Compound & Space group & Theory & Remark & Energy of mixing from Cu2STe and Mg2STe in the I-42d structure [meV/atom] \\
\hline
Mg$_3$CuS$_2$Te$_2$ & C2 & DFT (r2SCAN) & doubtful: it includes the strain energy of another functional's geometry & 86.37 \\